amorphous In-Ga-Zn-O (In:Ga:Zn = 2:3:1), O atom (bonded to 1 In and 2 Ga; 2.44 Å from the defect) at an O vacancy holding two H (charge 0; as two H on metals; the missing O was bonded to 1 In and 2 Ga; nearest metals In at 1.9 Å, Ga at 2.0 Å, Ga at 2.5 Å, Ga at 3.2 Å and Ga at 3.6 Å) | r2SCAN (remark: not checked against measurements; a learned potential made the glass; includes a lasting rearrangement of the glass; with the core hole its sign may differ) | initial-state O 1s binding-energy shift (relative to its element's mean in the defect-free film) 0.27 eV | initial-state O 1s binding-energy shift (relative to the same atom without the defect) 0.30 eV
amorphous form of In$_{2}$O$_{3}$, O atom (bonded to 4 In; 2.87 Å from the defect) at an O vacancy holding one H (charge +1; as H on metal; the missing O was bonded to 4 In; nearest metals In at 1.9 Å, In at 2.2 Å, In at 2.2 Å, In at 2.7 Å and In at 3.4 Å) | r2SCAN (remark: not checked against measurements; a learned potential made the glass; without the cell's charged background, about 0.2 eV higher per unit of positive charge; with the core hole its sign may differ) | initial-state O 1s binding-energy shift (relative to its element's mean in the defect-free film) 0.22 eV | initial-state O 1s binding-energy shift (relative to the same atom without the defect) 0.00 eV